| compound | system | functional | result |
|---|---|---|---|
| product-side complex on the gas-phase ligand-exchange pathway from MoF$_5$ + SiH$_2$Cl$_2$ to MoClF$_4$ + SiH$_2$ClF | S = 1/2 | ωB97X-D3(BJ) | scissile Mo–F bond distance 2.30 angstrom; MBO(Mo–F) for the bond broken during the reaction 0.18; scissile Si–Cl bond distance 3.28 angstrom; MBO(Si–Cl) for the bond broken during the reaction 0.06; Mo-Cl bond distance (bond that forms during the reaction) 2.32 angstrom; bond order (Mayer) of the Mo–Cl bond formed on going from reactants to products 1.03 |
| the transition state of the gas-phase protolysis MoF6 + CH3CH(CH3)OH → Mo(CH3CH(CH3)O)F5 + HF | singlet path | ωB97X-D3(BJ) | distance between the Mo and F atoms of the bond being broken 2.24 angstrom; Mo-F Mayer bond order (breaking bond) 0.48; distance between the H and O atoms of the bond being broken 1.27 angstrom; H-O Mayer bond order (breaking bond) 0.34; d(Mo–O) of the forming bond 2.01 angstrom; Mayer bond index for the forming Mo-O bond 0.79 |
| the transition state of the gas-phase ligand exchange MoF6 + Al(CH3)2Cl → MoClF5 + Al(CH3)2F | singlet path, step 1 of 2 | ωB97X-D3(BJ) | scissile Mo–F bond distance 1.93 angstrom; MBO(Mo–F) for the bond broken during the reaction 0.58; scissile Al–Cl bond distance 2.16 angstrom; MBO(Al–Cl) for the bond broken during the reaction 0.95; Mo-Cl bond distance (bond that forms during the reaction) 3.45 angstrom; bond order (Mayer) of the Mo–Cl bond formed on going from reactants to products 0.17 |
| saddle point for the gas-phase MoOF$_4$ + SiH$_2$Cl$_2$ → MoH(O)F$_3$ + SiHCl$_2$F ligand-exchange reaction | on the singlet surface | ωB97X-D3(BJ) | distance between the Mo and F atoms of the bond being broken 2.04 angstrom; Mo-F Mayer bond order (breaking bond) 0.44; distance between the Si and H atoms of the bond being broken 1.56 angstrom; Si-H Mayer bond order (breaking bond) 0.56; d(Mo–H) of the forming bond 1.93 angstrom; Mayer bond index for the forming Mo-H bond 0.38 |
| the reactant complex of the gas-phase insertion MoO2F2 + SiCl2 → MoO2(SiCl2F)F | singlet | ωB97X-D3(BJ) | scissile Mo–F bond distance 1.82 angstrom; MBO(Mo–F) for the bond broken during the reaction 0.91; Mo-Si bond distance (bond that forms during the reaction) 3.13 angstrom; bond order (Mayer) of the Mo–Si bond formed on going from reactants to products 0.11; Si-F bond distance (bond that forms during the reaction) 3.84 angstrom; bond order (Mayer) of the Si–F bond formed on going from reactants to products 0.00 |
| product adduct of the vapor-phase abstraction step MoF$_6$ + SiH$_3$ → MoF$_5$ + SiH$_3$F | S = 1/2 | ωB97X-D3(BJ) | scissile Mo–F bond distance 2.28 angstrom; MBO(Mo–F) for the bond broken during the reaction 0.20; Si-F bond distance (bond that forms during the reaction) 1.66 angstrom; bond order (Mayer) of the Si–F bond formed on going from reactants to products 0.81 |
| saddle point for the gas-phase MoF$_6$ + Si$_2$H$_6$ → MoHF$_5$ + SiH$_3$SiH$_2$F ligand-exchange reaction | on the singlet surface | ωB97X-D3(BJ) | distance between the Mo and F atoms of the bond being broken 2.03 angstrom; Mo-F Mayer bond order (breaking bond) 0.51; distance between the Si and H atoms of the bond being broken 1.63 angstrom; Si-H Mayer bond order (breaking bond) 0.42; d(Mo–H) of the forming bond 1.80 angstrom; Mayer bond index for the forming Mo-H bond 0.52 |
| the gas-phase insertion MoO2F2 + SiCl2 → MoO2(SiCl2F)F | - | ωB97X-D3(BJ) | bond length r(Mo–F) (reactant 1, reacting bond) 1.84 angstrom; Mayer bond order of the reacting Mo-F bond in the first reactant 0.82; Hirshfeld charge of Mo in the first reactant 1.10 e |
| gas-phase ligand exchange via proton transfer MoF6 + (CH3)2NNH2 → Mo(CH3N(CH3)NH)F5 + HF | - | ωB97X-D3(BJ) | bond length r(Mo–F) (reactant 1, reacting bond) 1.82 angstrom; Mayer bond order of the reacting Mo-F bond in the first reactant 0.97; Hirshfeld charge of Mo in the first reactant 1.15 e; length of the hydrogen–nitrogen bond that reacts in the second reactant 1.01 angstrom; Mayer bond index for the H-N bond that reacts in the second reactant 0.99 |
| gaseous MoFCl3 | name: trichlorofluoromolybdenum | ωB97X-D3(BJ) | internuclear separation R(Mo–F) 1.833 angstrom; distance from central Mo to ligand Cl 2.228 angstrom; ∠Cl–Mo–Cl 106 deg; angle Cl-Mo-F 113 deg |
| gas-phase ligand exchange between MoF$_5$ and SiH$_2$Cl$_2$ to form MoClF$_4$ and SiH$_2$ClF | - | ωB97X-D3(BJ) | bond length r(Mo–F) (reactant 1, reacting bond) 1.81 angstrom; Mayer bond order of the reacting Mo-F bond in the first reactant 0.96; Hirshfeld charge of Mo in the first reactant 1.08 e; length of the silicon–chlorine bond that reacts in the second reactant 2.04 angstrom; Mayer bond index for the Si-Cl bond that reacts in the second reactant 1.18; Hirshfeld partial charge on the Si atom of the second reactant 0.35 e |
| gas-phase ligand exchange between MoOF$_4$ and AlH(CH$_3$)$_2$ to form MoH(O)F$_3$ and Al(CH$_3$)$_2$F | - | ωB97X-D3(BJ) | bond length r(Mo–F) (reactant 1, reacting bond) 1.84 angstrom; Mayer bond order of the reacting Mo-F bond in the first reactant 0.90; Hirshfeld charge of Mo in the first reactant 1.13 e; length of the aluminum–hydrogen bond that reacts in the second reactant 1.59 angstrom; Mayer bond index for the Al-H bond that reacts in the second reactant 0.94; Hirshfeld partial charge on the Al atom of the second reactant 0.55 e |